compound; system; functional; remark; result
monoclinic ZrO2; Li-on-Zr substitution (LiZr); r2SCAN with HSE06 band edges; "an unsure finite-size correction; the host's gap may be too narrow; the carriers probably lie mostly on the host's atoms"; "transition level above valence band (-1/-3) 1.58 eV; transition level below conduction band (-1/-3) 3.63 eV"
substitutional O on the Se site in a freestanding puckered SnSe monolayer; -; DFT-HSE06; "one charge is never the lowest in HSE06 (negative U); such values missed their lab check"; "transition level above valence band (+1/0) -0.39 eV; transition level below conduction band (+1/0) 1.99 eV; transition level relative to the vacuum level (+1/0) -5.16 eV; transition level above valence band (-1/-2) 1.60 eV; transition level below conduction band (-1/-2) 0.00 eV; transition level relative to the vacuum level (-1/-2) -3.17 eV"
oxygen interstitial (O_i) in a-In-Ga-Zn-O with In:Ga:Zn = 1:4:1; site where it relaxes to a peroxide ion in the 0 charge state, with one O coordinated to In at 2.19 and 2.19 Å and the other to Ga at 1.87 Å and In at 2.27 Å; HSE06 (relaxed in HSE06); "a learned potential made the glass; not checked against measurements, and a related check on crystals missed; one site in one model; includes a lasting rearrangement of the glass"; transition level above valence band (0/-2) 1.48 eV
intralayer Te interstitial in free-standing monolayer 2H-MoTe2; -; r2SCAN+rVV10; "the same atoms are lower as another defect; such values missed their lab check"; "transition level above valence band (+1/0) 0.31 eV; transition level below conduction band (+1/0) 0.86 eV; transition level relative to the vacuum level (+1/0) -4.76 eV; transition level above valence band (0/-1) 1.12 eV; transition level below conduction band (0/-1) 0.05 eV; transition level relative to the vacuum level (0/-1) -3.95 eV"